DFT results

1. TiNbMo$_4$Ru$_2$(11$\bar{2}$0) surface (space group R$\bar{3}$m, No. 166), 4.4 Å thick: PBEsol density of electronic states g(E) within roughly 0.2 eV on either side of the Fermi level 1.122 states/eV per atom
2. Mo$_2$CoB$_2$(1 0 0) surface (space group Immm, No. 71), 11.0 Å thick: r2SCAN+rVV10 density of electronic states g(E) within roughly 0.2 eV on either side of the Fermi level 0.671 states/eV per atom
3. CoAl (space group P213), (001) surface, 4.5 Å film: LDA density of electronic states g(E) within roughly 0.2 eV on either side of the Fermi level 0.686 states/eV per atom
4. MoPd$_2$Au$_2$ (space group P$\bar{3}$m1, No. 164): r2SCAN+SOC density of electronic states g(E) within roughly 0.2 eV on either side of the Fermi level 0.732 states/eV per atom
5. Mg$_2$Rh$_3$Si(0 1 0) surface (space group Cmmm, No. 65), 12.7 Å thick: HLE17 density of electronic states g(E) within roughly 0.2 eV on either side of the Fermi level 0.296 states/eV per atom
6. Pd2AgGa (space group P4/mmm), (110) surface, 6.2 Å film: LDA (remark: doubtful) density of electronic states g(E) within roughly 0.2 eV on either side of the Fermi level 0.272 states/eV per atom
7. Sc$_8$Ta(0 0 1) surface (space group I4/mmm, No. 139), 6.7 Å thick: HSE03 density of electronic states g(E) within roughly 0.2 eV on either side of the Fermi level 1.480 states/eV per atom
8. TiCuSb(0 0 1) surface (space group I4/mmm, No. 139), 6.7 Å thick: LDA density of electronic states g(E) within roughly 0.2 eV on either side of the Fermi level 0.908 states/eV per atom